Within r2SCAN meta-GGA, TmCuSb2 (P4/nmm) is found to have a Tm 5d partial density of states at the Fermi level per eV per Tm atom of 0.24, a Cu 3d partial density of states at the Fermi level per eV per Cu atom of 0.094, a Sb 5s partial density of states at the Fermi level per eV per Sb atom of 0.029 and a Sb 5p partial density of states at the Fermi level per eV per Sb atom of 0.36.
tetragonal Cr₃MnPd₁₂ (P4/mmm, tetragonal) was studied in r2SCAN meta-GGA, where its Cr 3d partial density of states at the Fermi level per eV per Cr atom equals 1.69, its Mn 3d partial density of states at the Fermi level per eV per Mn atom equals 0.18 and its Pd 4d partial density of states at the Fermi level per eV per Pd atom equals 1.11.
hexagonal Mn₃ZnC₂ (P6₃/mmc, hexagonal) was studied in r2SCAN meta-GGA, where its Mn 3d partial density of states at the Fermi level per eV per Mn atom equals 0.52, its Zn 3d partial density of states at the Fermi level per eV per Zn atom equals 0.010 and its C 2p partial density of states at the Fermi level per eV per C atom equals 0.12.
K3NaU2Te6 (C2/m) was studied in r²SCAN+rVV10, where its U 6d partial density of states at the Fermi level per eV per U atom equals 0.052, its U 5f partial density of states at the Fermi level per eV per U atom equals 0.86, its Te 5s partial density of states at the Fermi level per eV per Te atom equals 0.004 and its Te 5p partial density of states at the Fermi level per eV per Te atom equals 0.065.
tetragonal YRe₄Si₂ (P4₂/mnm, tetragonal) was studied in r2SCAN meta-GGA, where its Y 4d partial density of states at the Fermi level per eV per Y atom equals 0.44, its Re 5d partial density of states at the Fermi level per eV per Re atom equals 0.56 and its Si 3p partial density of states at the Fermi level per eV per Si atom equals 0.14.
Co2SiP (P21/c) was studied in r2SCAN meta-GGA, where its Co 3d partial density of states at the Fermi level per eV per Co atom equals 0.22, its Si 3p partial density of states at the Fermi level per eV per Si atom equals 0.073 and its P 3p partial density of states at the Fermi level per eV per P atom equals 0.087.
Within r2SCAN meta-GGA, UAs2 (Pnma) is found to have a U 6d partial density of states at the Fermi level per eV per U atom of 0.091, a U 5f partial density of states at the Fermi level per eV per U atom of 0.76, an As 4s partial density of states at the Fermi level per eV per As atom of 0.010 and an As 4p partial density of states at the Fermi level per eV per As atom of 0.10.
Within r²SCAN+U, trigonal Sr₃TiNb₂O₉ (P3̄m1, trigonal) is found to have a Sr 4d partial density of states at the Fermi level per eV per Sr atom of 0.040, a Ti 3d partial density of states at the Fermi level per eV per Ti atom of 0.89, a Nb 4d partial density of states at the Fermi level per eV per Nb atom of 1.05 and an O 2p partial density of states at the Fermi level per eV per O atom of 0.044.
Within r2SCAN meta-GGA, tetragonal Ir₄PtGa₅ (P4/mmm, tetragonal) is found to have an Ir 5d partial density of states at the Fermi level per eV per Ir atom of 0.25, a Pt 5d partial density of states at the Fermi level per eV per Pt atom of 0.15, a Ga 4s partial density of states at the Fermi level per eV per Ga atom of 0.061 and a Ga 4p partial density of states at the Fermi level per eV per Ga atom of 0.10.
Zr5Co4 (C2/m) was studied in r2SCAN meta-GGA, where its Zr 4d partial density of states at the Fermi level per eV per Zr atom equals 0.97 and its Co 3d partial density of states at the Fermi level per eV per Co atom equals 0.78.
Within r2SCAN meta-GGA, monoclinic La₃Au₂Sn₂ (C2/m, monoclinic) is found to have a La 5d partial density of states at the Fermi level per eV per La atom of 1.12, a La 4f partial density of states at the Fermi level per eV per La atom of 0.10, an Au 5d partial density of states at the Fermi level per eV per Au atom of 0.079, a Sn 5s partial density of states at the Fermi level per eV per Sn atom of 0.036 and a Sn 5p partial density of states at the Fermi level per eV per Sn atom of 0.44.
Within r2SCAN meta-GGA, Ba2Pt5Si4 (C2/m) is found to have a Ba 5d partial density of states at the Fermi level per eV per Ba atom of 0.48, a Pt 5d partial density of states at the Fermi level per eV per Pt atom of 0.29 and a Si 3p partial density of states at the Fermi level per eV per Si atom of 0.46.